Calculated properties

1. thermal ALD of Ru on Ru(0001) from Ru(EtCp)(dmpd), then N2O, doses: 10 Pa for 2 s then 100 Pa for 10 s, with 5 s purges, dmpd: 2,4-dimethylpentadienyl: a mean-field microkinetic model on r2SCAN+rVV10//rev-vdW-DF2 (worse than guessing on published processes) (remark: this model missed its lab check; the model has no sink for the precursor's carbon, so any that stays limits growth; self-limited growth) net Ru deposition per ALD cycle at 400 °C 1.4 atoms/nm²
2. RuH₂(PF₃)₄–purge–SiH₂Cl₂–purge sequence for thermal atomic layer deposition of RuSi on RuSi(110) (CsCl prototype, Ru/Si surface termination), doses: 10 Pa for 2 s then 100 Pa for 10 s, with 5 s purges: a mean-field microkinetic model on RPBE//rev-vdW-DF2 (worse than guessing on published processes) (remark: this model missed its lab check; growth from the precursor alone may be false; some by-products' volatility is assumed; no growth of RuSi; that may be false, as this functional puts deposition too far uphill) net Ru deposition per ALD cycle at 400 °C 0.00 atoms/nm², net Si deposition per ALD cycle at 400 °C 0.00 atoms/nm²